Relaxed structures from a DFT study of C on P's site at the Ga core of the 30° Shockley partial in GaP (F-43m)

They can include metastable forms and reference structures, such as a clean host or a free molecule. Learned potentials proposed many of the starting structures, and made any amorphous part.

The defect in the dipole's cell (CGa288P287, net moment 1 μB), relaxed in r2SCAN:
576
Lattice="20.6184 -18.908 0.9328 19.5518 18.908 -0.8187 0 0 15.4207" pbc="T T T"
P 12.014 9.046 -0.342
Ga 27.627 9.821 -0.278
P 16.535 5.897 -0.173
Ga 25.448 6.668 -0.199
P 18.74 9.034 -0.157
P 25.414 9.026 -0.201
Ga 14.258 9.831 -0.228
Ga 20.97 9.813 -0.151
P 14.28 12.201 -0.208
P 21.076 2.742 -0.061
Ga 16.602 3.54 -0.107
Ga 23.294 3.528 -0.084
P 23.228 5.886 -0.143
Ga 18.769 6.674 -0.141
P 20.969 12.174 -0.119
Ga 16.525 12.974 -0.131
Ga 23.191 12.956 -0.146
P 16.584 15.336 -0.053
P 23.21 15.316 -0.075
Ga 18.826 16.135 -0.024
P 12.473 -0.442 0.142
Ga 14.629 0.397 0.055
Ga 21.185 0.384 0.051
Ga 25.828 -2.744 0.239
Ga 12.494 -2.809 0.278
P 28.168 -6.67 0.392
Ga 10.317 -6.062 0.45
P 30.43 -3.449 0.399
Ga 30.406 -5.837 0.484
P 10.347 -3.746 0.456
P 8.072 -6.744 0.57
Ga 5.863 -2.795 0.687
Ga 32.696 -2.698 0.823
P 5.903 -0.415 0.821
Ga 3.754 0.422 0.925
P 39.622 -0.403 1.048
Ga 37.413 0.402 1.1
P 32.861 -0.357 1.21
P 4.053 2.771 1.152
Ga 6.324 3.541 1.218
P 6.381 5.903 1.319
Ga 33.148 3.591 1.43
P 30.936 2.88 1.514
P 33.193 5.946 1.464
Ga 8.636 6.661 1.5
P 9.213 -0.603 1.616
P 10.985 2.697 1.626
Ga 28.783 6.686 1.574
P 28.753 9.044 1.617
Ga 10.892 9.859 1.56
Ga 13.215 3.531 1.735
Ga 26.661 3.537 1.748
P 13.162 5.893 1.66
P 26.571 5.896 1.717
Ga 15.401 6.68 1.739
P 15.384 9.044 1.714
Ga 24.305 9.807 1.735
P 17.729 2.748 1.845
P 24.437 2.749 1.834
P 19.889 5.888 1.795
Ga 22.115 6.668 1.785
P 22.082 9.028 1.773
Ga 17.622 9.822 1.768
P 17.634 12.184 1.799
P 24.296 12.165 1.764
Ga 19.866 12.969 1.818
P 28.887 -0.39 1.894
Ga 19.955 3.529 1.856
P 19.913 15.331 1.896
Ga 22.141 16.129 1.88
P 15.654 -0.4 2.036
P 22.326 -0.403 1.982
Ga 11.305 0.373 1.995
Ga 17.867 0.392 1.996
Ga 24.536 0.392 1.952
P 17.977 -16.139 2.096
Ga 20.208 -15.346 2.077
P 20.235 -3.544 2.11
Ga 15.779 -2.759 2.134
Ga 22.46 -2.76 2.114
P 20.286 -12.986 2.159
Ga 15.851 -12.186 2.216
Ga 22.519 -12.2 2.172
P 15.865 -9.828 2.242
P 22.545 -9.838 2.201
Ga 24.781 -9.055 2.246
Ga 18.084 -9.046 2.201
P 18.066 -6.687 2.187
P 24.776 -6.692 2.222
Ga 20.289 -5.903 2.173
P 13.574 -3.563 2.222
P 26.973 -3.538 2.205
Ga 29.203 -2.706 2.246
Ga 30.941 0.646 2.219
Ga 13.612 -5.925 2.261
Ga 27.012 -5.899 2.293
Ga 9.19 -2.892 2.308
P 29.277 -9.865 2.393
Ga 11.419 -9.081 2.366
P 11.405 -6.729 2.397
P 31.532 -6.667 2.445
Ga 6.96 -5.967 2.51
Ga 33.784 -5.91 2.649
P 6.974 -3.613 2.561
Ga 7.21 0.388 2.63
P 33.838 -3.549 2.73
Ga 36.102 -2.776 2.82
P 2.723 -0.409 2.856
Ga 0.523 0.403 2.907
P 36.332 -0.417 3.018
Ga 34.141 0.369 3.106
P 7.494 2.708 3.134
P 34.24 2.755 3.317
Ga 32.1 6.717 3.413
Ga 9.776 3.444 3.478
Ga 29.897 3.682 3.494
P 9.772 5.834 3.46
P 29.865 6.006 3.525
P 12.013 9.043 3.514
Ga 12.011 6.663 3.563
Ga 14.257 9.827 3.632
Ga 27.644 9.813 3.565
P 14.353 2.743 3.705
P 27.738 2.754 3.693
P 16.53 5.892 3.683
P 23.24 5.888 3.709
Ga 18.765 6.672 3.715
Ga 25.46 6.673 3.652
P 18.741 9.034 3.698
P 25.423 9.032 3.651
Ga 20.972 9.816 3.705
P 14.277 12.195 3.657
P 20.979 12.18 3.735
Ga 16.52 12.971 3.731
Ga 23.205 12.966 3.708
Ga 27.809 0.375 3.841
P 21.093 2.745 3.789
Ga 16.593 3.531 3.753
Ga 23.314 3.528 3.759
P 16.573 15.332 3.817
P 23.253 15.332 3.778
Ga 18.812 16.13 3.838
P 19.011 -0.4 3.917
P 25.613 -0.406 3.915
Ga 14.477 0.391 3.934
Ga 21.22 0.388 3.903
P 21.316 -16.138 4
Ga 23.559 -15.343 4.017
Ga 19.118 -2.758 4.029
P 12.233 -0.418 4.04
Ga 16.893 -15.347 4.055
P 16.957 -12.983 4.127
P 23.634 -12.982 4.103
Ga 19.177 -12.196 4.096
P 19.196 -9.833 4.126
Ga 21.424 -9.05 4.126
P 21.41 -6.689 4.11
Ga 16.954 -5.906 4.116
Ga 23.642 -5.909 4.135
P 23.589 -3.55 4.065
P 16.904 -3.547 4.058
Ga 12.441 -2.773 4.137
Ga 25.818 -2.756 4.098
Ga 25.878 -12.202 4.169
P 25.912 -9.835 4.188
Ga 14.758 -9.052 4.181
P 14.739 -6.697 4.174
P 28.17 -6.669 4.245
P 30.44 -3.446 4.242
P 12.547 -9.847 4.263
Ga 28.157 -9.048 4.294
Ga 10.262 -5.907 4.312
Ga 30.411 -5.834 4.335
P 10.222 -3.513 4.326
P 8.066 -6.735 4.421
Ga 5.934 -2.795 4.537
P 6.18 -0.425 4.632
Ga 32.729 -2.732 4.661
Ga 3.931 0.395 4.748
Ga 31.012 0.634 4.71
P 39.576 -0.409 4.926
Ga 37.379 0.402 4.989
P 4.078 2.758 4.998
P 33.058 -0.411 5.053
Ga 6.338 3.529 5.058
P 6.389 5.897 5.162
Ga 33.184 3.613 5.267
P 33.208 5.96 5.327
Ga 8.64 6.66 5.349
P 30.988 2.878 5.411
Ga 10.892 9.861 5.415
P 10.942 2.672 5.506
P 13.15 5.876 5.52
Ga 28.766 6.723 5.482
P 28.749 9.068 5.491
Ga 13.194 3.507 5.599
Ga 26.625 3.54 5.614
P 19.893 5.888 5.648
P 26.565 5.9 5.58
Ga 15.394 6.67 5.595
Ga 22.119 6.665 5.637
P 15.381 9.035 5.571
P 22.083 9.024 5.627
Ga 17.621 9.816 5.623
Ga 24.307 9.8 5.59
P 24.292 12.157 5.624
P 29.08 -0.338 5.746
P 17.74 2.749 5.695
P 24.417 2.745 5.703
Ga 19.967 3.53 5.707
P 17.636 12.179 5.654
Ga 19.869 12.968 5.67
P 19.92 15.33 5.745
Ga 22.148 16.133 5.722
P 15.676 -0.404 5.833
Ga 17.882 0.393 5.818
Ga 24.527 0.388 5.835
Ga 20.216 -15.342 5.942
P 22.319 -0.404 5.857
P 17.991 -16.139 5.971
P 20.287 -12.981 6.017
Ga 22.518 -12.191 6.03
P 18.067 -6.683 6.048
Ga 20.29 -5.902 6.032
P 13.577 -3.566 6.044
P 20.235 -3.543 5.972
Ga 15.782 -2.762 5.974
Ga 22.458 -2.761 5.974
Ga 11.175 0.363 6.045
Ga 15.868 -12.178 6.071
P 15.869 -9.822 6.102
P 22.548 -9.829 6.057
Ga 18.088 -9.042 6.06
Ga 24.785 -9.047 6.104
P 24.785 -6.682 6.077
Ga 13.618 -5.926 6.102
Ga 27.024 -5.886 6.145
P 26.998 -3.52 6.055
Ga 29.234 -2.676 6.09
P 29.278 -9.866 6.246
Ga 11.423 -9.083 6.19
P 11.409 -6.733 6.188
P 31.528 -6.665 6.302
Ga 6.957 -5.986 6.376
Ga 9.157 -2.891 6.375
Ga 33.78 -5.91 6.514
P 6.951 -3.635 6.454
P 33.826 -3.546 6.605
P 2.756 -0.402 6.65
Ga 36.087 -2.765 6.688
Ga 0.55 0.404 6.723
Ga 7.079 0.406 6.683
P 36.273 -0.402 6.915
Ga 34.073 0.435 7.01
P 7.457 2.736 7.01
P 9.154 -0.598 7.061
P 34.234 2.792 7.183
Ga 9.753 3.464 7.347
P 9.764 5.847 7.318
Ga 32.097 6.728 7.276
Ga 29.909 3.595 7.395
P 29.883 5.949 7.387
Ga 12.008 6.667 7.418
P 12.013 9.046 7.368
Ga 27.633 9.808 7.439
P 16.536 5.897 7.537
Ga 25.452 6.665 7.517
P 25.417 9.023 7.51
Ga 14.258 9.828 7.488
P 14.281 12.196 7.514
P 14.376 2.742 7.557
P 27.729 2.775 7.556
Ga 16.603 3.54 7.602
Ga 23.309 3.527 7.631
P 23.232 5.885 7.569
Ga 18.77 6.674 7.568
P 18.741 9.033 7.554
Ga 20.971 9.812 7.559
P 20.969 12.173 7.591
Ga 16.525 12.973 7.583
Ga 23.191 12.955 7.564
P 23.211 15.315 7.635
Ga 27.916 0.429 7.652
P 21.087 2.743 7.651
P 16.584 15.335 7.667
Ga 18.827 16.134 7.691
P 18.975 -0.397 7.779
P 25.698 -0.392 7.756
Ga 14.628 0.397 7.765
Ga 21.192 0.385 7.765
P 21.327 -16.138 7.857
Ga 16.901 -15.341 7.922
Ga 23.569 -15.345 7.865
P 16.888 -3.541 7.916
P 23.604 -3.541 7.918
Ga 19.106 -2.755 7.886
Ga 25.835 -2.747 7.947
P 12.472 -0.443 7.852
P 16.959 -12.979 7.988
P 23.638 -12.984 7.952
Ga 19.181 -12.193 7.955
Ga 25.883 -12.211 8.018
P 19.202 -9.831 7.983
P 25.914 -9.841 8.041
Ga 14.749 -9.047 8.039
Ga 21.428 -9.046 7.983
P 14.725 -6.689 8.032
P 21.418 -6.685 7.965
Ga 16.944 -5.902 7.974
Ga 23.65 -5.902 7.989
Ga 12.494 -2.81 7.988
P 12.529 -9.823 8.121
Ga 28.156 -9.052 8.148
P 28.167 -6.672 8.101
P 30.422 -3.449 8.104
Ga 10.317 -6.064 8.16
Ga 30.406 -5.838 8.194
P 10.346 -3.747 8.166
P 8.074 -6.753 8.281
Ga 5.863 -2.796 8.395
Ga 32.691 -2.718 8.526
P 5.904 -0.417 8.532
Ga 3.755 0.422 8.637
P 39.629 -0.405 8.77
Ga 37.424 0.402 8.829
P 32.901 -0.366 8.909
P 4.053 2.771 8.864
Ga 6.324 3.541 8.929
P 6.381 5.904 9.03
Ga 33.183 3.61 9.152
P 33.2 5.96 9.188
Ga 8.636 6.661 9.211
P 9.213 -0.604 9.325
P 10.985 2.697 9.335
Ga 28.78 6.691 9.345
P 28.753 9.047 9.349
Ga 10.892 9.859 9.271
P 30.961 2.943 9.385
Ga 13.215 3.53 9.444
P 13.162 5.893 9.37
P 26.569 5.899 9.44
Ga 15.402 6.679 9.45
P 15.385 9.042 9.427
Ga 24.305 9.806 9.446
Ga 26.655 3.542 9.513
P 19.889 5.888 9.504
Ga 22.115 6.668 9.496
P 22.082 9.027 9.483
Ga 17.623 9.821 9.479
P 17.636 12.183 9.511
P 24.296 12.165 9.473
Ga 19.868 12.968 9.529
P 17.729 2.748 9.553
P 24.437 2.749 9.565
Ga 19.955 3.53 9.563
P 19.916 15.33 9.609
Ga 22.143 16.128 9.591
P 15.653 -0.399 9.745
P 22.34 -0.4 9.694
P 28.933 -0.382 9.669
Ga 11.304 0.373 9.705
Ga 17.865 0.392 9.705
Ga 24.555 0.392 9.666
P 17.985 -16.139 9.84
Ga 20.215 -15.345 9.802
P 20.239 -3.541 9.821
Ga 15.779 -2.759 9.845
Ga 22.465 -2.758 9.826
Ga 30.985 0.669 9.777
P 20.289 -12.984 9.874
Ga 15.861 -12.179 9.93
Ga 22.521 -12.198 9.885
P 22.547 -9.835 9.914
Ga 18.088 -9.043 9.913
P 18.069 -6.684 9.898
P 24.78 -6.688 9.933
Ga 20.293 -5.9 9.884
P 13.573 -3.563 9.933
P 26.981 -3.531 9.916
P 15.868 -9.823 9.954
Ga 24.783 -9.052 9.958
Ga 13.612 -5.924 9.974
Ga 27.017 -5.896 10.003
Ga 9.19 -2.893 10.017
Ga 29.218 -2.719 9.969
P 29.277 -9.865 10.104
Ga 11.42 -9.08 10.082
P 11.405 -6.729 10.108
P 31.53 -6.666 10.157
Ga 6.96 -5.968 10.219
P 6.975 -3.614 10.27
Ga 7.211 0.388 10.339
Ga 33.78 -5.902 10.365
P 33.824 -3.533 10.451
Ga 36.092 -2.771 10.534
P 2.727 -0.41 10.569
Ga 0.528 0.403 10.625
P 36.307 -0.41 10.737
Ga 34.127 0.421 10.823
P 7.496 2.708 10.844
P 34.191 2.783 11.079
Ga 32.091 6.72 11.146
Ga 9.777 3.444 11.188
P 9.773 5.835 11.17
P 12.014 9.044 11.224
P 29.877 5.962 11.274
Ga 12.012 6.663 11.273
Ga 14.256 9.83 11.343
Ga 27.638 9.825 11.286
P 14.352 2.742 11.415
P 27.775 2.78 11.443
P 16.529 5.89 11.393
P 23.235 5.89 11.422
Ga 18.764 6.671 11.424
Ga 25.455 6.677 11.374
P 18.742 9.033 11.408
P 25.42 9.036 11.363
Ga 20.972 9.816 11.414
P 14.276 12.2 11.367
P 20.98 12.179 11.445
Ga 16.52 12.974 11.44
Ga 23.206 12.966 11.418
P 21.083 2.745 11.5
Ga 16.592 3.53 11.461
Ga 23.3 3.531 11.477
Ga 30.005 3.62 11.498
P 16.57 15.336 11.526
P 23.256 15.332 11.488
Ga 18.81 16.131 11.548
P 19.008 -0.401 11.624
P 25.632 -0.4 11.633
Ga 14.476 0.392 11.643
Ga 21.215 0.388 11.607
Ga 27.818 0.42 11.589
P 21.323 -16.138 11.719
Ga 23.563 -15.342 11.731
Ga 19.117 -2.759 11.739
P 12.232 -0.418 11.75
Ga 16.862 -15.346 11.789
P 16.951 -12.984 11.843
P 23.636 -12.981 11.815
Ga 19.173 -12.197 11.81
P 19.195 -9.834 11.838
Ga 21.423 -9.049 11.838
P 21.412 -6.688 11.821
Ga 16.953 -5.908 11.827
Ga 23.645 -5.905 11.847
P 16.903 -3.549 11.768
P 23.596 -3.546 11.777
Ga 12.441 -2.773 11.848
Ga 25.827 -2.751 11.813
Ga 25.879 -12.201 11.88
P 25.913 -9.833 11.899
Ga 14.756 -9.055 11.895
P 14.739 -6.699 11.885
P 12.546 -9.845 11.976
Ga 28.156 -9.047 12.006
P 28.168 -6.668 11.957
Ga 10.261 -5.904 12.024
P 10.222 -3.511 12.036
P 30.428 -3.454 11.962
P 8.064 -6.726 12.134
Ga 30.409 -5.843 12.051
Ga 5.935 -2.794 12.245
P 6.183 -0.425 12.342
Ga 32.687 -2.696 12.368
Ga 3.936 0.395 12.459
P 39.567 -0.407 12.636
P 32.942 -0.339 12.727
Ga 37.367 0.405 12.702
P 4.084 2.758 12.709
Ga 30.979 0.955 12.776
Ga 6.343 3.53 12.769
P 6.391 5.897 12.873
Ga 32.892 3.537 13.009
P 33.172 5.906 13.042
C 30.987 2.911 13.101
Ga 8.641 6.661 13.059
Ga 10.893 9.861 13.126
P 10.943 2.672 13.216
P 13.15 5.876 13.23
Ga 28.774 6.73 13.202
P 28.745 9.075 13.203
Ga 13.195 3.507 13.31
Ga 26.613 3.537 13.343
P 26.566 5.902 13.292
Ga 15.394 6.67 13.305
Ga 22.114 6.667 13.349
P 15.382 9.035 13.28
P 22.081 9.026 13.338
Ga 17.621 9.817 13.332
Ga 24.303 9.804 13.302
P 24.29 12.16 13.335
P 17.734 2.748 13.405
P 24.403 2.747 13.413
Ga 19.958 3.53 13.417
P 19.889 5.888 13.358
P 17.637 12.18 13.362
Ga 19.87 12.968 13.38
Ga 22.149 16.133 13.431
P 15.674 -0.404 13.542
P 29.08 -0.297 13.488
Ga 17.88 0.392 13.526
Ga 24.506 0.39 13.538
P 19.921 15.33 13.453
P 22.305 -0.408 13.559
P 17.983 -16.138 13.686
Ga 20.211 -15.341 13.654
P 20.286 -12.98 13.729
Ga 22.517 -12.19 13.741
Ga 20.285 -5.909 13.742
P 20.231 -3.548 13.681
Ga 15.781 -2.763 13.684
Ga 22.454 -2.764 13.684
Ga 15.831 -12.213 13.784
P 15.855 -9.846 13.813
P 22.549 -9.827 13.768
Ga 18.075 -9.056 13.77
Ga 24.787 -9.042 13.815
P 18.061 -6.694 13.758
P 24.79 -6.675 13.789
Ga 13.617 -5.926 13.813
P 13.577 -3.566 13.754
P 27.011 -3.499 13.772
Ga 29.256 -2.656 13.818
Ga 11.176 0.364 13.755
Ga 11.42 -9.08 13.903
P 11.408 -6.73 13.899
Ga 27.031 -5.873 13.859
P 29.28 -9.865 13.956
P 31.529 -6.666 14.014
Ga 6.954 -5.978 14.087
Ga 9.158 -2.889 14.086
Ga 33.775 -5.89 14.216
P 6.95 -3.629 14.165
P 33.812 -3.518 14.303
Ga 36.078 -2.758 14.392
P 2.757 -0.402 14.358
Ga 0.551 0.404 14.428
Ga 7.081 0.407 14.394
P 36.233 -0.394 14.612
Ga 34.021 0.442 14.728
P 7.459 2.736 14.721
P 9.155 -0.597 14.773
Ga 30.048 3.484 14.811
P 34.168 2.799 14.861
P 9.765 5.847 15.028
Ga 32.076 6.723 14.972
Ga 9.754 3.464 15.058
P 29.893 5.879 15.061
Ga 12.009 6.667 15.128
P 27.789 2.788 15.227
P 14.376 2.742 15.268
Ga 27.852 0.443 15.36
P 18.969 -0.4 15.488
P 25.655 -0.393 15.456
P 21.33 -16.139 15.562
Ga 16.847 -15.345 15.611
Ga 23.571 -15.345 15.573
P 16.886 -3.544 15.625
P 23.598 -3.544 15.627
Ga 19.103 -2.758 15.595
P 16.947 -12.985 15.695
P 23.639 -12.984 15.661
Ga 19.17 -12.199 15.663
Ga 25.884 -12.211 15.728
P 19.196 -9.836 15.692
Ga 14.744 -9.054 15.747
Ga 21.423 -9.05 15.693
P 14.723 -6.693 15.742
P 21.414 -6.689 15.675
Ga 16.941 -5.905 15.683
Ga 23.646 -5.904 15.7
P 12.525 -9.827 15.83
P 25.914 -9.84 15.751
Ga 28.157 -9.051 15.858
